{"formula": "SrScO(AsO4)", "sg": "C2/c, #15", "xc": "r²SCAN", "m_e* [mₑ]": 0.53}
{"formula": "Na2PuSbS4", "sg": "P2/m, #10", "xc": "r²SCAN", "m_e* [mₑ]": 13.00}
{"formula": "PtGeSe", "sg": "P2_13, #198", "xc": "r²SCAN", "m_e* [mₑ]": 0.50}
{"formula": "BaTaV2O8", "sg": "P1, #1", "xc": "r2SCAN+U", "m_e* [mₑ]": 1.30}
{"formula": "Na2PuGeTe4", "sg": "P2/m, #10", "xc": "r2SCAN+rVV10", "m_e* [mₑ]": 7.80}
{"formula": "Pu2H2I3Br", "sg": "P3m1, #156", "xc": "r2SCAN+rVV10", "m_e* [mₑ]": 18.00}
{"formula": "Cs2RbPbBr5", "sg": "Immm, #71", "xc": "r2SCAN+rVV10", "m_e* [mₑ]": 0.29}
{"formula": "NaBa3BiO6", "sg": "R-3c", "xc": "r²SCAN", "m_e* [mₑ]": 0.63}